Calculated properties

We ran r²SCAN on K4ThO4 in C2/m and found that its E_form is -2.24 eV/atom.